At the MACE-MPA-0 (machine-learned potential) level, CaSnO2 [Pmma] shows an E_f of -2.1 eV per atom.
At the PET-MAD-S 1.6 (machine-learned potential) level, MoNbSe4 [P-6m2] (remark: doubtful: it includes the strain energy of another functional's geometry) shows an E_f of -0.8 eV per atom.
According to DFT-PBEsol, Ga3AlN4 [#156] has an E_f of -0.8 eV per atom.
According to RPBE, WMo3Ir2Pt2 [Pmm2] (remark: doubtful: it includes the strain energy of another functional's geometry) has an E_f of -0.3 eV per atom.
At the DFT-PBE level, InGaBN3 [#107] shows an E_f of 0.5 eV per atom.
At the SevenNet-l3i5+D3(BJ) (machine-learned potential) level, In2GaAlO6 [#8] shows an E_f of -2.0 eV per atom.
According to optB88-vdW, SbTaN2O [#69] has an E_f of -1.1 eV per atom.
According to PET-OMat-S (machine-learned potential), InAl11 [#38] has an E_f of 0.1 eV per atom.